Calculated properties

Calculations on Mg on Zn's site next to S on O's site in wurtzite ZnO (P63mc) with r2SCAN meta-GGA yield a lowest energy found relative to the nearest pair (charge 0, 3.23 Å apart) of -0.36 eV, a lowest energy found relative to the nearest pair (charge 0, 3.79 Å apart) of -0.33 eV and a lowest energy found relative to the nearest pair (charge 0, 4.57 Å apart) of -0.31 eV.
Calculations on the Ge_Ga–Si_Ga center in wurtzite GaN (P63mc, hexagonal) with r2SCAN meta-GGA yield a lowest energy found relative to the nearest pair (charge +2, 4.5 Å apart) of -0.23 eV.
Calculations on Pt on Si's site next to a vacancy of Si in diamond cubic Si (Fd-3m) with r2SCAN meta-GGA yield a lowest energy found relative to the nearest pair (charge -2, 5.45 Å apart) of 3.85 eV.
Calculations on the N_O–Y_Hf center in monoclinic HfO2 with r2SCAN meta-GGA yield a lowest energy found relative to the nearest pair (charge -2, 4.6 Å apart) of -0.21 eV and a lowest energy found relative to the nearest pair (charge -2, 4.92 Å apart) of -0.26 eV.
With r2SCAN meta-GGA, we obtain for Ca on Ga's site next to N on O's site in β-Ga2O3 (C2/m) a lowest energy found relative to the nearest pair (charge -2, 3.64 Å apart) of -0.53 eV.
With r2SCAN meta-GGA, we obtain for the Ca_Al–Zr_Al center in wurtzite AlN a lowest energy found relative to the nearest pair (charge 0, 4.37 Å apart) of 0.20 eV.
With r2SCAN meta-GGA, we obtain for the Hf_Zr–Sc_Zr center in monoclinic ZrO2 (P21/c, monoclinic) a lowest energy found relative to the nearest pair (charge -1, 4.56 Å apart) of 0.01 eV.
With r2SCAN meta-GGA, we obtain for the B_Ga–S_As center in zinc-blende GaAs (F-43m, cubic) a lowest energy found relative to the nearest pair (charge +1, 4.7 Å apart) of -0.36 eV.
With r2SCAN meta-GGA, we obtain for the As_Si–Si_C center in 4H-SiC (remark: As_Si–Si_C(+1) can rearrange into a lower defect; As_Si–Si_C can rearrange into a lower defect) a lowest energy found relative to the nearest pair (charge +1, 3.61 Å apart) of 0.68 eV.